DFT results

* Ti2NiP (space group #11), (100) facet, d_slab = 9.1 Å: r2SCAN+rVV10 (remark: doubtful: it includes the strain energy of another functional's geometry) surface formation energy 2.66 J m-2
* Y3IrNi2Al3 (space group #189), (10-10) facet, d_slab = 12.1 Å: PET-OMat-S (machine-learned potential) surface formation energy 1.26 J m-2
* Ti3Ru2Pt (space group P4/mmm), (101) surface, 5.9 Å film: vdW-DF3-opt1 (remark: doubtful: it includes the strain energy of another functional's geometry) surface formation energy 2.69 J m-2
* CoNi2Zn (space group #139), (100) facet, d_slab = 7.1 Å: MACE-MPA-0 (machine-learned potential) surface formation energy 1.94 J m-2
* RbLiPdF6 (space group #149), (11-20) facet, d_slab = 7.9 Å: r2SCAN surface formation energy 0.91 J m-2
* TaMo10 (space group C2/m), (110) surface, 12.4 Å film: r2SCAN+SOC (remark: doubtful: it includes the strain energy of another functional's geometry) surface formation energy 3.32 J m-2
* barium copper sulfur fluoride (space group #129), (100) facet, d_slab = 12.1 Å: SevenNet-0 (machine-learned potential) surface formation energy 0.28 J m-2
* Ca2Mg3Y (space group #123), (110) facet, d_slab = 10.8 Å: HISS (remark: doubtful: it includes the strain energy of another functional's geometry) surface formation energy 0.72 J m-2
* B11 TiAg (space group P4/nmm), (101) surface, 8.1 Å film: HISS (remark: doubtful: it includes the strain energy of another functional's geometry) surface formation energy 1.91 J m-2
* HfNb2Ga2 (space group #127), (100) facet, d_slab = 10.5 Å: HSE06 (remark: doubtful: it includes the strain energy of another functional's geometry) surface formation energy 2.69 J m-2
* Cd3SSe2 (space group #186), (10-10) facet, d_slab = 7.3 Å: HSEsol (remark: doubtful: it includes the strain energy of another functional's geometry) surface formation energy 0.33 J m-2
* ZrTiSn (space group #139), (100) facet, d_slab = 4.0 Å: HSE06 (remark: doubtful: it includes the strain energy of another functional's geometry) surface formation energy 1.86 J m-2
* PtSbSe (space group #31), (010) facet, d_slab = 10.3 Å: HSE06 (remark: doubtful: it includes the strain energy of another functional's geometry) surface formation energy 1.29 J m-2
* WMoGeSi3 (space group #63), (010) facet, d_slab = 7.9 Å: HISS (remark: doubtful: it includes the strain energy of another functional's geometry) surface formation energy 2.53 J m-2
* La5YIn6 (space group #71), (001) facet, d_slab = 8.2 Å: PBEsol surface formation energy 0.91 J m-2
* Sc6Ag5Sn (space group Immm), (001) surface, 21.7 Å film: r2SCAN surface formation energy 1.28 J m-2
* Ba3Mg2 (space group #123), (101) facet, d_slab = 8.4 Å: r2SCAN+SOC surface formation energy 0.47 J m-2
* Ag3Al (space group #12), (100) facet, d_slab = 4.0 Å: r2SCAN (remark: doubtful: the cells may differ in a second way, such as a distortion that only some of them made, so their differences needn't come from the stated change) surface formation energy 1.02 J m-2
* GaAl4As3Sb2 (space group #119), (100) facet, d_slab = 4.2 Å: r2SCAN surface formation energy 0.58 J m-2
* TiRh2Al3 (space group P4/mmm), (110) surface, 8.3 Å film: LDA (remark: doubtful: it includes the strain energy of another functional's geometry) surface formation energy 2.10 J m-2
* Ti5Fe4Ga (space group P4/mmm), (101) surface, 11.5 Å film: r2SCAN+rVV10 (remark: doubtful: it includes the strain energy of another functional's geometry) surface formation energy 3.01 J m-2
* beta-cristobalite-type germanium dioxide (space group #122), (110) facet, d_slab = 9.0 Å: r2SCAN surface formation energy 1.61 J m-2
* Nb4WSi3 (space group #140), (101) facet, d_slab = 4.5 Å: HSE06 (remark: doubtful: it includes the strain energy of another functional's geometry) surface formation energy 2.44 J m-2
* ZrAu2 (space group #139), (100) facet, d_slab = 8.9 Å: HISS (remark: doubtful: it includes the strain energy of another functional's geometry) surface formation energy 1.98 J m-2
* In2GaAlTe4 (space group #121), (100) facet, d_slab = 8.3 Å: PBEsol surface formation energy 0.20 J m-2
* BeTl2GeTe4 (space group #121), (001) facet, d_slab = 13.1 Å: HSEsol (remark: doubtful: it includes the strain energy of another functional's geometry) surface formation energy 0.58 J m-2
* La2ZnSi (space group #11), (010) facet, d_slab = 8.2 Å: HSE06 (remark: doubtful: it includes the strain energy of another functional's geometry) surface formation energy 0.98 J m-2
* Mg4ZnSn3 (space group P4/mmm), (110) surface, 9.1 Å film: PBEsol surface formation energy 0.61 J m-2
* La2Mo2C3 (space group #12), (010) facet, d_slab = 8.6 Å: PET-MAD-S 1.6 (machine-learned potential) surface formation energy 1.69 J m-2
* Ag2SiTe3 (space group #9), (010) facet, d_slab = 6.6 Å: PBEsol surface formation energy 0.27 J m-2
* YbNiGa (space group #62), (001) facet, d_slab = 3.7 Å: PBEsol surface formation energy 1.30 J m-2
* In2B2PAs3 (space group #8), (010) facet, d_slab = 9.3 Å: PBEsol surface formation energy 0.30 J m-2